- 4H-silicon carbide, carbon-carbon pair (C_i–C_i), 4H polytype, charge +1, spin 1/2, about Cs symmetry, nucleus: C with 2 C at 1.32 to 1.43 Å and 2 Si at 1.81 to 2.06 Å, part of the defect, 1.32 Å from the atom with the most spin: PBEsol on HSE06 geometries isotropic ¹³C hyperfine coupling a -11.3 MHz, axial ¹³C hyperfine coupling b (A∥ = a + 2b) 15.5 MHz, net spin on the atom (in its Voronoi cell) 0.115 electrons
- shorted FeCAP made of (111)-oriented Pca21 Hf0.5Zr0.5O2 and Ru(0001) electrodes, 6 cation planes thick, ordered alloy, hcp Ru strained to fit the film, abrupt single-domain model, polarization counted from cubic fluorite, polarized from bottom to top, with one added O atom just under cation plane 2 from the bottom (by its place in the cubic fluorite), one per 45 Å², neutral cell: r2SCAN+rVV10 (remark: not checked against measurements; the defect is spread over several sites) distance from the added O to the nearest Zr (after relaxation) 2.07 Å, distance from the added O to the nearest O (after relaxation) 2.45 Å, distance from the added O to the nearest Hf (after relaxation) 2.08 Å
- elementary step SiH2F* + * → SiHF* + H* on NbSi2(10-12) with Si termination: harmonic transition-state theory on optB88-vdW//rev-vdW-DF2 (remark: the same calculation in rev-vdW-DF2 missed its lab check on barriers; the surface itself rearranges; further bonds break past the saddle) log10 of the backward rate constant in s⁻¹ (300 °C, per site at unit coverages) 7.6
- Cl–Lu pair (neutral atoms, isolated), head-on impact, CM-frame energies, lowest electronic state obtained: scalar-relativistic PBE0 (remark: not checked against measurements) distance of closest approach (at 1 eV) 1.734 Å, distance of closest approach (at 3 eV) 1.678 Å, distance of closest approach (at 10 eV) 1.542 Å, distance of closest approach (at 30 eV) 1.335 Å, distance of closest approach (at 100 eV) 1.055 Å, distance of closest approach (at 300 eV) 0.816 Å
- oxygen interstitial (O_i) in amorphous In-Zn oxide with In:Zn = 1:5, at a site where it rests at charge 0 as a peroxide ion, with O bonded to Zn at 1.99 Å, In at 2.21 Å, and O bonded to Zn at 2.03 Å, In at 2.20 Å, In at 2.47 Å: r²SCAN (remark: a learned potential made the glass; not checked against measurements, and a related check on crystals missed; the RPA puts such levels lower in energy; one site in one model) transition level below conduction band (0/-2) 0.55 eV
- WCl6 adsorbed on Ru(0001)-(2×2)-O with 0.25 ML O in hcp hollows, coverage 0.99 per nm², reacted: split into WCl4 (on O and Ru) and 2 × Cl (on Ru), 2 W-Cl bonds opened: r2SCAN+rVV10 nonlocal dispersion term of the adsorption energy -1.25 eV
- diamond cubic Si (Fd-3m), interstitial Re, charge -1, spin 1, about Td symmetry, nucleus: Si with 4 Si at 2.31 to 2.35 Å, 4.76 Å from the atom with the most spin, mean of 4 alike: HSE06 (remark: sensitive to the k-mesh; the isotropic part lacks core polarization) isotropic ²⁹Si hyperfine coupling a 7.44 MHz, axial ²⁹Si hyperfine coupling b (A∥ = a + 2b) 0.38 MHz
- gas-phase dissociative electron attachment e⁻ + GeF(dmamp) → GeF⁻ + dmamp, dmamp: 1-dimethylamino-2-methyl-2-propoxo: ωB97M-V//ωB97X-D3(BJ) (remark: not checked against measurements) thermochemical threshold energy at 0 K 3.82 eV
- clean W(110), reaction Hf(NMe2)4 → Hf(NMe2)3* + NMe2* (Hf(NMe2)4 = tetrakis(dimethylamido)hafnium) at a full inhibitor layer of 3-hexyne (bound by hexyne → C6H9* + ½ H2; 3.4 per nm²), simulation cell cross-section 1.48 nm²: r2SCAN+rVV10 (remark: not checked against measurements; from a constrained structure, not a true saddle) transition-state energy (relative to the separated reactants) 2.85 eV, activation barrier (from the adsorbed state) 3.59 eV, shift of the transition-state energy by the inhibitor (inhibited less uninhibited surface, each at its best site) 6.44 eV
- the Al adatom on Al/Cu-terminated C2/m CuAl(001), ideal cut, lowest-energy termination, cell with β = 125°: r2SCAN + transition-state theory with r2SCAN vibrations (remark: this method missed its lab check on pure metals' adatoms) log10 of the defect's own diffusion coefficient in cm²/s at 300 °C (across [0-10]) -9.8, log10 of the surface mass-transport diffusivity δD in cm³/s at 100 °C (across [0-10], stoichiometric crystal) -27.7, log10 of the surface mass-transport diffusivity δD in cm³/s at 300 °C (across [0-10], stoichiometric crystal) -21.2, log10 of the surface mass-transport diffusivity δD in cm³/s at 400 °C (across [0-10], stoichiometric crystal) -19.4
- oxygen-deficient Al-doped rutile TiO2 (2 Ti-site Al and 1 O vacancy in 16 f.u.), lowest-energy configuration found, (110) film epitaxially strained to MoO2, space group P1, axes of the ideal rutile cell with a ≤ b: PBEsol (remark: not checked against measurements; the rutile cell can't hold a distortion that may lower it; for one orientation of the dopants) lattice constant a 4.753 Å, lattice constant b 4.755 Å, lattice constant c 2.773 Å, volume per formula unit 31.33 Å³, largest deviation of a cell angle from 90° 1.1 degrees
- silicon dangling bond with back bonds to two oxygen atoms and one silicon atom near the interface of SiO2 with Si0.75Ge0.25(110) strained to match the silicon lattice, 1.4 Å into the amorphous SiO2 from interface 1, total charge -1, reaction: Si-H + H in a bond of the channel → bare Si + H2: HISS + transition-state theory with a kT/h prefactor (remark: one path at one site in one model; the bonds that change differ from those named; the same calculation in HSE06 missed its lab check) log10 of the zero-point-corrected forward rate per second (at 125 °C) -15.8, log10 of the zero-point-corrected forward rate per second (at 400 °C) -3.8
- amorphous SiBCN network in which 8% of the atoms are hydrogen (simulation cell Si28B24N54C8H10), one HF molecule, at the transition state in the bottleneck of one simulation cell, centered 2.46 Å from the nearest atom of the unperturbed glass, shortest contact H···C 1.97 Å: r2SCAN+rVV10 (remark: the glass is a bond-switching model; for the intact gas, which may also react with the glass; the gas reacts beyond the saddle) Bader charge of the molecule -0.09 e, bond length in the molecule 0.961 Å, largest displacement of an atom of the glass 0.63 Å, strain energy of the glass 0.18 eV
- layered hexagonal (held flat) Al0.67Sc0.33N with Ga on 8.33% of the cation sites, clamped to the wurtzite phase's (0001) plane at +2% biaxial strain, one quasi-random Al28Sc16Ga4N48 cell: HSE06 on r2SCAN+rVV10 geometries (remark: this method missed its lab check) calculated band gap (counting any defect levels) 2.7 eV
- amorphous HfO2 with 6.7×10¹⁴ OH/cm², reaction C4H10N* + H2O → BuNH2 + OH* at a full inhibitor layer of butylamine (bound by BuNH2 + OH* → C4H10N* + H2O; 4.2 per nm²), simulation cell cross-section 1.19 nm²: HSE06-D3(BJ)//r2SCAN+rVV10 (remark: r2SCAN+rVV10 missed its lab check on layers' densities and losses; one patch of a glass that a learned potential made) reaction energy (from the separated reactants to the adsorbed products) -0.76 eV, reaction energy (from the separated reactants to the separated products) -0.02 eV, desorption energy of the gaseous product 0.75 eV
- amorphous oxide with a metal composition of In:Ga:Zn = 2:1:1, Ga atom (with a share of the trapped electrons; neighbours O at 1.85, 1.94 and 2.01 Å; nearest metal Ga at 2.64 Å; 1.59 Å from the defect) at an O vacancy (charge 0; the missing O was bonded to 1 In and 2 Ga; nearest metals Ga at 1.6 Å, Ga at 1.6 Å, In at 2.1 Å, Zn at 3.2 Å and In at 3.2 Å): r²SCAN (remark: not checked against measurements; a learned potential made the glass; with the core hole its sign may differ) initial-state Ga 1s binding-energy shift (relative to its element's mean in the defect-free film) 0.34 eV, initial-state Ga 1s binding-energy shift (relative to the same atom without the defect) 0.13 eV